ordered Hf0.5Zr0.5O2 (Pc), La-vacancy pair (La_Zr–V_O), polar orthorhombic phase, Hf and Zr in alternate (001) planes, charge -1, on the O site with 2 Zr at 2.04 to 2.16 Å and 1 Hf at 2.13 Å, atom: O with 2 Hf at 2.09 to 2.21 Å, 1 Zr at 2.17 Å and 1 La at 2.48 Å, 2.5 Å from the defect by r2SCAN ΔSCF (remark: such values missed their lab check) → O 1s binding energy shift with respect to the corresponding site in the pristine bulk -0.51 eV, O 1s XPS chemical shift vs. the mean of all oxygen sites in the defect-free crystal -0.30 eV, O 1s BE shift due to initial-state effects, relative to the same lattice site in the pristine bulk -0.48 eV, core-hole screening component of the oxygen 1s XPS chemical shift vs. the same crystallographic site in the defect-free crystal -0.03 eV
InP, In on the P site, charge +4, atom: P with 5 In at 2.56 to 2.88 Å, 2.9 Å from the defect by HSE06 ΔSCF on r2SCAN geometries (remark: such values missed their lab check, which had only other elements; one k-point can split like atoms by about 0.3 eV) → P 2p BE shift vs. pristine crystal 1.20 eV
clean RuAl(110) slab, Ru atom (bonded to 4 C, and to 2 Ru and 2 Al of the surface) of intact adsorbed (benzene)(1,3-cyclohexadiene)ruthenium, coverage 1.00 per nm² by RPBE ΔSCF on r2SCAN+rVV10 geometries (remark: its lab check passed, but had no case like this; partly dissociated, with a bond stretched by over 18%; at best metastable, as a reacted form is lower; less sure for a transition metal in a compound) → XPS chemical shift of Ru 3d5/2 from the substrate component 0.74 eV
orthorhombic HfO2 (Pca2_1), substitutional W on the Hf site, net spin 0 μB at charge -4 and 1 μB at charge -5 by hybrid DFT (HSE06) (remark: one charge is never the lowest (negative U); an unsure charge correction; such values missed their lab check) → Franck–Condon relaxation energy in charge state -4 after a vertical transition from charge state -5 0.99 eV, Huang–Rhys factor on the q = -4 potential energy surface, starting from the q = -5 structure 32, effective harmonic phonon energy of the q = -4 potential energy curve in the -4/-5 configuration coordinate diagram 25 meV, Franck–Condon relaxation energy in charge state -5 after a vertical transition from charge state -4 0.87 eV, Huang–Rhys factor on the q = -5 potential energy surface, starting from the q = -4 structure 27, effective harmonic phonon energy of the q = -5 potential energy curve in the -4/-5 configuration coordinate diagram 25 meV
initially bare β-Si3N4(10-10), then modified (added HF: 0.8 per nm²), recoil ejection of NH from the surface, kick along the outward normal to the group NH as a whole, which has 2 N-Si bonds to the surface and whose N lies 2.06 Å below the highest atom, 1.32 nm² cell at 0 K, one trajectory after a recoil of 9.198 eV by r2SCAN molecular dynamics → outward normal displacement Δz of NH at 5.15 fs 0.53 Å, outward normal displacement Δz of NH at 11.48 fs 1.04 Å, outward normal displacement Δz of NH at 21.35 fs 1.54 Å, outward normal displacement Δz of NH at 34.05 fs 2.00 Å, outward normal displacement Δz of NH at 51.27 fs 2.51 Å, outward normal displacement Δz of NH at 71.26 fs 3.02 Å
rhombohedral perovskite AlLaO3, N-H pair (N_O–H_i), in its lowest form at each charge by hybrid DFT (HSE06) (remark: rough, as the host's stress is far from linear; the pair may not be bound; it may have changed its form; not checked against measurements) → formation enthalpy change of the defect in charge state -2 with -2% equibiaxial strain in the (001) plane, Fermi energy at the valence-band edge 263 meV, ΔE_form (+1% strain, uniaxial stress ∥ [100], q = -2, EF at VBM, most stable orientation) -134 meV
a-Si:H with 10 at.% H (H12Si108 model), one Kr atom, at one cell's bottleneck, in a ring of 11 Si atoms, centred 0.69 Å from the nearest atom of the undisturbed glass, closest contact Kr to H 2.38 Å by r2SCAN on r2SCAN+rVV10 geometries (remark: not checked against measurements; a learned potential made the glass) → Ea for permeation (highest transition state on the easiest route through the glass vs. the free gas) 3.98 eV, diffusion barrier (highest point on the lowest-barrier path through the glass, relative to the lowest-energy site) 2.78 eV
Ca,Ta:HfO2, orthorhombic Pbcn, 3.12% Ca + 6.25% Ta on cation sites, stress-free, one quasi-random Hf29Ta2CaO64 cell by DFT (PBEsol) (remark: not checked against measurements) → pseudocubic short-axis length 4.902 Å, intermediate pseudo-cubic cell parameter 5.203 Å, length of the longest pseudocubic cell edge 5.725 Å
amorphous GaZnO_x (Ga/Zn = 2/1), O atom (neighbours Ga at 1.81 Å (which has 4 O), Zn at 1.90 Å (4 O), Zn at 1.90 Å (4 O); 3.13 Å from the defect) at an O vacancy (charge +2; the missing O was bonded to 2 Ga and 2 Zn; nearest metals Ga at 2.1 Å, Zn at 2.2 Å, Ga at 2.4 Å, Ga at 3.5 Å and Zn at 3.5 Å), 1 eV broadening, energy scale calibrated to ZnO's measured peak by r2SCAN with a full core hole (remark: not checked against measurements; a learned potential made the glass; includes a lasting rearrangement of the glass) → O K-edge XAS cross section at the maximum of the sole peak 1.30 Mb
unmodified titanium (0001), ordered monolayer of the phosphonic acid C18H39O3P (R-PO(OH)2 → RPO3H* + ½ H2, R = octadecyl), 4.49 molecules per nm², 1 per cell by rev-vdW-DF2 (remark: this kind of calculation missed its lab check; r2SCAN+rVV10's magnetism here may be an artefact; without spin, though the layer may be magnetic) → monolayer thickness d between the uppermost atoms of the uncoated substrate and of the molecules, neglecting H 21.0 Å
the gas-phase insertion WF6 + GeH2 → W(GeH2F)F5 by transition-state theory with Eckart tunneling on ωB97M-V//ωB97X-D3(BJ) (ωB97X-V for some structures) (remark: this method missed its lab check on rates; may be far slower at low pressure) → log10 of the bimolecular rate constant in cm³/(molecule·s) at 100 °C (high-pressure limit) -15.7, log10 of the bimolecular rate constant in cm³/(molecule·s) at 200 °C (high-pressure limit) -15.1, log10 of the bimolecular rate constant in cm³/(molecule·s) at 300 °C (high-pressure limit) -14.6, log10 of the bimolecular rate constant in cm³/(molecule·s) at 400 °C (high-pressure limit) -14.3
amorphous Hf2Si2O5N2, reaction Si-O + NH3 → Si-NH2 + H-O of one molecule with one Si-O bond, at one 1.65 Å bond picked as typical, with the attacked Si bonded to 2 O and 2 N, and the leaving O to 1 Si and 2 Hf at angles of 85° and 133° to the bond by PBE0-D3(BJ) on r2SCAN+rVV10 geometries (remark: a learned potential made the glass) → calculated HOMO–LUMO gap at Γ of the initial molecule-free cell 5.32 eV, calculated HOMO–LUMO gap of the reactant-complex cell at Γ 5.30 eV, calculated HOMO–LUMO gap of the product cell at Γ 5.46 eV